1. GaInNAs (P3m1): DFT (PBEsol) mean atomic volume 18.9 A^3/atom
2. RbMnCl<sub>3</sub> (rubidium manganese trichloride) (P4/mbm): DFT (PBEsol) (remark: not the ground state) mean atomic volume 24.8 A^3/atom
3. Mg4Co (C2/c): DFT (PBEsol) mean atomic volume 19.3 A^3/atom
4. MgLiCl<sub>2</sub>Br (P2<sub>1</sub>/m): r2SCAN meta-GGA mean atomic volume 22.5 A^3/atom
5. Ni4Au3Al (Fmmm): EAM (force field) mean atomic volume 14.1 A^3/atom
6. MoYN<sub>3</sub> (Pmc2<sub>1</sub>): r²SCAN+D3(BJ) mean atomic volume 12.9 A^3/atom
7. YbNi2As2 (Fmmm): r2SCAN meta-GGA mean atomic volume 15.9 A^3/atom
8. NbTa<sub>5</sub>C<sub>3</sub>Se<sub>6</sub> (Cm): rVV10 mean atomic volume 17.9 A^3/atom